First-principles data

Calculations on a surface Si atom (bonded to 4 Si; 0.8 Å below the surface's top heavy atom; one of 9 alike) of Si(111), with one H on each top Si atom with r2SCAN ΔSCF on r2SCAN+rVV10 geometries yield a Si 2p3/2 CEBE (vs. vacuum, calibrated to one measured line) of 104.00 eV, a ΔEB(Si 2p3/2) relative to the substrate line of 0.00 eV, an initial-state Si 2p3/2 chemical shift referenced to the substrate signal of -0.11 eV and a Si 2p3/2 XPS shift due to final-state effects, measured from the substrate's own peak of 0.11 eV.
With RPBE ΔSCF on r2SCAN+rVV10 geometries, we obtain for a surface Si atom (bonded to 4 Ti and Si, and to Hf of the adsorbate; level with the adsorbate-free surface's top heavy atom; one of 2 alike) beside intact adsorbed Hf(NMe2)4 on clean C54 TiSi2(001) surface (areal coverage of 0.64 per square nanometer) (remark: its lab check passed, but had no case like this; the thin slab distorts; the surface is metastable, as it has a lower form) a BE(Si 2p3/2) relative to the Fermi edge with single-line experimental calibration of 99.08 eV and a ΔEB(Si 2p3/2) relative to the substrate line of 0.00 eV.
Calculations on a surface Si atom (bonded to 3 O, and to Ge of the adsorbate; 1.7 Å below the adsorbate-free surface's top heavy atom) beside reacted GeH2 (turned into GeH3O (with OH from the slab, on Si)) on α-cristobalite SiO2(101) with 4.9 single silanols per nm² (coverage 0.61 per nm²) with r2SCAN ΔSCF on r2SCAN+rVV10 geometries (remark: its lab check passed, but had no case like this; other products may be lower) yield an EB(Si 2p3/2) (adsorbate-free surface E_vac = 0, calibrated to one experimental line) of 107.99 eV, a ΔEB(Si 2p3/2) relative to the substrate line of -0.65 eV, an initial-state Si 2p3/2 chemical shift referenced to the substrate signal of -0.15 eV and a Si 2p3/2 XPS shift due to final-state effects, measured from the substrate's own peak of -0.50 eV.
With PBEsol ΔSCF on r2SCAN+rVV10 geometries, we obtain for a Si atom (bonded to H and 3 C) of intact adsorbed SiHMe3 on Ru(0001) slab with an ordered (2×2) overlayer of O adatoms in threefold hcp positions (¼ monolayer) (areal coverage of 0.99 per square nanometer) (remark: its lab check passed, but had no case like this; at best metastable, as a reacted form is lower) a BE(Si 2p3/2) relative to the Fermi edge with single-line experimental calibration of 100.28 eV.
Calculations on a Si atom (in C5H13O2Si; bonded to 2 O and C, and to 2 Mo of the surface) of reacted Si(nPr)(OMe)3 (split into C5H13O2Si (on Mo) and CH3O (on Mo)) on uncovered (110) face of molybdenum (areal coverage of 0.65 per square nanometer) with RPBE ΔSCF on r2SCAN+rVV10 geometries (remark: its lab check passed, but had no case like this; other products may be lower) yield a BE(Si 2p3/2) relative to the Fermi edge with single-line experimental calibration of 100.84 eV.
With r2SCAN ΔSCF on r2SCAN+rVV10 geometries, we obtain for a surface Si atom (bonded to 3 Co and 3 Si, and to O of the adsorbate; 0.1 Å below the adsorbate-free surface's top heavy atom) beside reacted EtCOOH (split into C3H5O (on Co and Si) and OH (on Si)) on clean CoSi2(111) surface with Si–Co–Si trilayer termination (areal coverage of 0.91 per square nanometer) (remark: its lab check passed, but had no case like this; other products may be lower) a BE(Si 2p3/2) relative to the Fermi edge with single-line experimental calibration of 99.72 eV, a ΔEB(Si 2p3/2) relative to the substrate line of 0.34 eV, an initial-state Si 2p3/2 chemical shift referenced to the substrate signal of 0.26 eV and a Si 2p3/2 XPS shift due to final-state effects, measured from the substrate's own peak of 0.08 eV.
Calculations on a surface Si atom (bonded to 4 N, and to O of the adsorbate; 1.7 Å below the adsorbate-free surface's top heavy atom) beside intact adsorbed butanal on amorphous Si3N4 with 4.3 NH2 and 4.3 NH per nm² (coverage 0.86 per nm²) with HSE06 ΔSCF on r2SCAN+rVV10 geometries (remark: its lab check passed, but had no case like this; one small patch, and a learned potential made the glass; the surface is metastable, as it has a lower form; at best metastable, as a reacted form is lower) yield an EB(Si 2p3/2) (adsorbate-free surface E_vac = 0, calibrated to one experimental line) of 105.50 eV and a ΔEB(Si 2p3/2) relative to the substrate line of 0.23 eV.
Calculations on a Si atom (bonded to 2 H and N, and to 2 Ni and Si of the surface) of intact adsorbed SiH3(NiPr2) on bare NiSi (010) substrate (Pnma axes, b < a, c) (areal coverage of 0.89 per square nanometer) with RPBE ΔSCF on r2SCAN+rVV10 geometries (remark: its lab check passed, but had no case like this; the thin slab distorts; the surface is metastable, as it has a lower form) yield a BE(Si 2p3/2) relative to the Fermi edge with single-line experimental calibration of 100.89 eV and a ΔEB(Si 2p3/2) relative to the substrate line of 1.21 eV.
With r2SCAN ΔSCF on r2SCAN+rVV10 geometries, we obtain for a Si atom (bonded to 3 Cl and Si, and to 2 O of the surface) of intact adsorbed Si2Cl6 on OH-terminated amorphous InGaZnO4 (6.9 OH nm⁻²) (areal coverage of 0.86 per square nanometer) (remark: its lab check passed, but had no case like this; one small patch, and a learned potential made the glass; the surface is metastable, as it has a lower form; at best metastable, as a reacted form is lower; a bond of the surface opens) an EB(Si 2p3/2) (adsorbate-free surface E_vac = 0, calibrated to one experimental line) of 107.42 eV.